Computed values

When gaseous Zr(OMe) (name: methoxozirconium) is calculated with PBE0-D3(BJ)//ωB97X-D3(BJ), the E$_{el}$(quartet) − E$_{el}$(doublet) is 0.07 eV.
When substitutional Tc on the Ga site in indium gallium zinc oxide (P2/m) (ordered cation arrangement, net magnetization 3 μB (q = +1), 4 μB (q = 0)) is calculated with HSE06 (remark: such barriers missed their lab check, and real ones can be far lower), the classical electron capture barrier at charge +1 from the configuration coordinate diagram is 0.20 eV and the hole capture barrier E$_{b}$ (classical, CCD, initial charge state q = 0) is 0.42 eV.
When one Ne atom in amorphous SiOCN with 11 at.% H (Si$_{40}$O$_{40}$N$_{18}$C$_{10}$H$_{14}$ model) (one cell's bottleneck, ring composition 8 Si, 1 C, 2 N, 5 O, center 2.13 Å from the nearest unperturbed host atom, shortest guest–host distance 2.23 Å (Ne–H)) is calculated with r2SCAN+rVV10 (remark: the glass is a bond-switching model), the hop distance over the barrier is 4.9 Å, the Δr$_{max}$ of the glass atoms (initial to final state of the jump) is 0.0 Å, the saddle-point energy of that single hop relative to its higher-energy endpoint (lower-precision settings) is 0.15 eV and the energy barrier for that single jump from its lower-energy side at coarser settings is 0.15 eV.
We ran PBE0-D3(BJ)//ωB97X-D3(BJ) on the gas-phase dissociative electron attachment e⁻ + ZnCl(NEtMe) → Zn(NEtMe) + Cl⁻ (remark: not checked against measurements) and found that its thermodynamic threshold energy at 0 K is 1.05 eV.
We ran transition-state theory on ωB97M-V//r2SCAN+rVV10 on the reaction N-Ta(NtBu)(NEt2)2* + NH3 → N-Ta(NtBu)(NH2)(NEt2)* + HNEt2 (co-reactant's ligand exchange; following N-H* + Ta(NtBu)(NEt2)3 → N-Ta(NtBu)(NEt2)2* + HNEt2; the grafted Ta is bonded to one NH of the surface) on beta-Si$_{3}$N$_{4}$ (0001) surface, 6.0 NH$_{2}$/nm² + 6.0 NH/nm² (1.50 nm² supercell) (remark: r2SCAN+rVV10 missed its lab check on barriers) and found that its log₁₀ of the rate of crossing the barrier from the gas, per free site, in s⁻¹, at p = 1 Torr and T = 100 °C is -5.1, its log₁₀ of the rate of crossing the barrier from the gas, per free site, in s⁻¹, at p = 1 Torr and T = 200 °C is -3.5, its log₁₀ of the rate of crossing the barrier from the gas, per free site, in s⁻¹, at p = 1 Torr and T = 300 °C is -2.5, its log₁₀ of the rate of crossing the barrier from the gas, per free site, in s⁻¹, at p = 1 Torr and T = 400 °C is -1.8, its lg(k/s⁻¹), adsorbed state → TS, at 100 °C is 0.1 and its lg(k/s⁻¹), adsorbed state → TS, at 200 °C is 2.9.
We ran r2SCAN+rVV10 on HCl adsorbed on AlN(0001), with three F for every four top Al atoms (coverage 1.00 per nm², reacted: split into Cl (on Al) and H (on F), 1 Cl-H bond opened) (remark: not checked against measurements; the slab has an unscreened polarization field; other products may be lower) and found that its adsorption energy of the reacted state relative to the gas-phase molecule (negative if exothermic) is -1.34 eV.
When a Ga dangling bond (backed by three N) near the interface of SiO2 on the polar faces of GaN (0.7 Å into the GaN from interface 1, the Ga face, (0001), of GaN against SiO2, total charge 0, reaction: Ga• + H2 → Ga-H + H) is calculated with LC-ωPBE (remark: one path at one site in one model; the released atom ends up bonded, not free; more than one step, with one saddle converged; not checked against measurements), the barrier height for the reverse reaction is 0.69 eV.
We ran HSE06 on r2SCAN geometries on an O atom (neighbours Ga at 1.89 Å (which has 4 O), Ga at 2.05 Å (5 O); H at 1.005 Å; 1.01 Å from the defect) at interstitial H (charge 0; as a hydroxyl; nearest metals Ga at 2.1 Å, Ga at 2.4 Å, Ga at 2.6 Å, Ga at 2.9 Å and Ga at 3.4 Å) in amorphous Ga2O3 (remark: a learned potential made the glass; this form is never the stable one in HSE06) and found that its s-channel spin population in the atom's projector augmented-wave sphere is 0.011 electrons and its p spin population ρ$_{p}$ inside the atom's PAW sphere is 0.071 electrons.
We ran transition-state theory on rev-vdW-DF2//r2SCAN+rVV10 on the reaction O-H* + RuCp2 → O-Ru(C5H5)* + CpH (RuCp2 = bis(cyclopentadienyl)ruthenium) at a full inhibitor layer of acetic acid (bound by AcOH + OH* → C2H3O2* + H2O; 0.7 per nm²) on methyl-functionalized amorphous SiO$_{2}$ (model of SiOCH) with 2.8 Si-CH$_{3}$/nm² and 1.4 OH/nm² (1.45 nm² periodic slab, gas held at 10 Pa) (remark: not checked against measurements; one patch of a glass that a learned potential made; the slab may have a lower form; with estimated vibrations) and found that its E$_{a}$(from adsorbed state, 250 °C) in the Arrhenius rate law is 2.33 eV, its log10 of the rate constant from the adsorbed state in s⁻¹ at 250 °C is -10.4, its base-10 logarithm of the reverse rate coefficient in s⁻¹ at 250 °C is 6.9, its E$_{a}$ for desorption of the gaseous product (Arrhenius, 250 °C) is 1.33 eV, its log10 k in s⁻¹ for the product desorption step at 250 °C is 5.8 and its log10 of the reactive sticking probability at 250 °C is -24.0.
We ran LAK on r2SCAN geometries on a Ga atom (bonded to 4 O; 3.61 Å from the defect) at interstitial H (charge -1; as a hydroxyl; nearest metals Ga at 2.4 Å, Zn at 2.4 Å, Zn at 2.7 Å, Zn at 3.1 Å and Zn at 3.2 Å) in amorphous Ga-Zn oxide (Ga:Zn = 1:1) (remark: such values missed their lab check; a learned potential made the glass; metals trap two of the electrons, and in HSE06 such forms are almost never as stable as charge +1; includes a lasting rearrangement of the glass) and found that its nuclear quadrupole coupling constant C_Q of ⁷¹Ga is 14.3 MHz.
When the (O$_\text{i}$ + H$_\text{i}$) complex in A-La$_{2}$O$_{3}$ (most stable geometry for each charge state) is calculated with DD-r2SCAN (remark: not checked against measurements), the trace of the relaxation volume tensor for q = -1, E$_{F}$ at the VBM is 25.0 Å3, the charge-state -1 relaxation volume, Fermi level pinned to the conduction band edge is 24.5 Å3, the biaxial strain coefficient of the formation energy ((001) plane, tensile strain positive) in charge state -1, Fermi energy at the valence-band maximum is -118 meV/%, the dE_f/dε for uniaxial stress ∥ [100] (ε > 0 in tension, q = -1, E$_{F}$ = E$_{VBM}$, min. over orientations) is -52 meV/% and the max. dE_f/dε over orientations (uniaxial stress ∥ [100], tensile ε > 0, q = -1, E$_{F}$ = E$_{VBM}$) is 37 meV/%.
When the gas-phase reaction Al(CH3CH(CH3)O)(CH3)2 → Al(CH3)3 + CH3CHO is calculated with RPBE//PBE0-D3(BJ) (remark: not checked against measurements), the molar reaction enthalpy at 298 K is 128.8 kJ/mol.